{"formula": "amorphous SiO2 with 4.1×10¹⁴ OH/cm²", "case": "reaction [C11H19O2]* + HfCp(NMe2)3 → NMe2* + [C11H19O2]Hf(C5H5)(NMe2)2 (HfCp(NMe2)3 = (cyclopentadienyl)tris(dimethylamido)hafnium) at a full inhibitor layer of 2,2,6,6-tetramethyl-3,5-heptanedione (enol) (bound by Hthd + OH* → C11H19O2* + H2O; 1.4 per nm²), 10 Pa gas pressure, 1.45 nm² cell", "xc": "transition-state theory on optB88-vdW//r2SCAN+rVV10", "remark": "not checked against measurements; from a constrained structure, not a true saddle; one patch of a glass that a learned potential made; the reference layer relaxed to a lower form; the slab has a lower form; with estimated vibrations", "common logarithm of the forward reaction rate coefficient (per second, from the adsorbed state) at 250 °C": -32.0}